First-principles data

| formula | system | functional | remark | adsorption energy before reaction (negative if bound) [eV] | reaction energy (from the separated reactants to the product) [eV] | reaction energy (from the separated reactants to the product, at the best site found) [eV] |
|---|---|---|---|---|---|---|
| α-cristobalite SiO2(101) with 4.9 single silanols per nm² | etch step (*O)2Si(OH)2 + H2O(g) → (*O)Si(OH)3 + *OH (H2O breaking the Si-O back bond, with a neighbouring group of the surface as the proton's relay; once the site has reacted with 1 H2O), 1.63 nm² cell | rev-vdW-DF2//r2SCAN+rVV10 | not checked against measurements | -0.66 | -0.10 | -0.31 |